{"formula": "(0001) face of wurtzite-structure ZnO after hydroxylation, carrying 5.6 OH bridges per nm²", "case": "surface Zn atom (bonded to 4 O; 1.3 Å below the adsorbate-free surface's top heavy atom; one of 4 alike) beside intact adsorbed SiF4, surface coverage 0.92 nm⁻²", "xc": "r²SCAN on r²SCAN+rVV10 geometries", "remark": "the slab has an unscreened polarization field; a bond of the surface opens", "atoms-in-molecules (AIM) charge on Zn in the ground state [e]": 1.28, "final-state partial charge on Zn from Bader analysis, including the charge of the core hole [e]": 1.86, "spread of the Zn 2p3/2 initial-state shifts across like atoms (highest minus lowest) [eV]": 0.32}
{"formula": "Ru", "sg": "P63/mmc, No. 194", "case": "(0001) cleavage with Zn replacing Ru atoms at the fracture plane, zinc sheet concentration 3.95/nm², equivalent to 1 in every 4 primitive planar cells, neutral supercell, split at an interlayer distance of 2.13 Å and then relaxed, Zn on the exposed face", "xc": "r²SCAN", "remark": "r2SCAN probably overstates the clean faces' magnetism", "Bader charge on Zn [e]": 0.26, "shortest Zn-Ru interatomic distance [Å]": 2.716, "Zn height above the topmost host atom [Å]": 0.25}
{"formula": "Ni2Al3", "sg": "P-3m1, No. 164", "case": "Zn-for-Al substitution (ZnAl), most favorable crystallographically distinct site", "xc": "r²SCAN", "Bader charge on Zn [e]": -0.03, "local magnetic moment on Zn [μ_B]": 0, "relaxation volume [Å^3]": -0.4, "shortest Zn-Ni interatomic distance [Å]": 2.45, "shortest Zn-Al interatomic distance [Å]": 2.67}
{"formula": "single interstitial Zn atom in a-W2C", "case": "largest-void insertion with ionic relaxation, mean of the per-site values", "xc": "r²SCAN", "remark": "a learned potential made the glass", "Bader charge of Zn at the saddle point of the lowest-barrier hop [e]": 0.15, "atoms-in-molecules (AIM) volume of Zn at the saddle of the easiest diffusion jump [Å^3]": 11.7, "magnetic moment of Zn at the saddle point of the jump with the lowest migration barrier [μ_B]": 0, "d_min(Zn–X), X = any atom, at the lowest-energy-barrier saddle point [Å]": 2.13}
{"formula": "zinc-blende ZnS", "sg": "F-43m, No. 216", "case": "H–H complex (H(i)–H(i)), charge 0, atom: Zn with 4 S at 2.32 to 2.34 Å, 4.4 Å from the defect", "xc": "r²SCAN", "QTAIM atomic charge of Zn in the ground state [e]": 0.94, "Zn Bader charge variation ΔQ with respect to the perfect lattice [e]": 0.00}
{"formula": "Ta", "sg": "Im-3m, No. 229", "case": "Zn substitutional (ZnTa)", "xc": "r²SCAN", "Bader charge on Zn [e]": -0.62, "local magnetic moment on Zn [μ_B]": 0, "relaxation volume [Å^3]": -3.3, "shortest Zn-Ta interatomic distance [Å]": 2.88}
{"formula": "Ti2AlN", "sg": "P63/mmc", "case": "Zn migration by the interstitial mechanism", "xc": "r²SCAN", "zinc Bader net charge in the minimum-energy state [e]": -2.39, "μ(Zn) in the lowest-energy state [μ_B]": 0, "ΔV_rel (ground state) [Å^3]": 10.3, "nearest zinc-aluminum separation in the lowest-energy state [Å]": 2.24, "nearest zinc-titanium separation in the lowest-energy state [Å]": 2.77}
{"formula": "W2C", "sg": "P-31m", "case": "Zn migration by the interstitial mechanism", "xc": "r²SCAN", "zinc Bader net charge in the minimum-energy state [e]": -0.09, "μ(Zn) in the lowest-energy state [μ_B]": 0, "ΔV_rel (ground state) [Å^3]": 11.6, "nearest zinc-carbon separation in the lowest-energy state [Å]": 2.27, "nearest zinc-tungsten separation in the lowest-energy state [Å]": 2.44}
{"formula": "RhSi", "sg": "Pnma, No. 62", "case": "Zn-for-Rh substitution (ZnRh)", "xc": "r²SCAN", "Bader charge on Zn [e]": 0.34, "local magnetic moment on Zn [μ_B]": 0, "relaxation volume [Å^3]": 2.6, "shortest Zn-Si interatomic distance [Å]": 2.46, "shortest Zn-Rh interatomic distance [Å]": 2.73}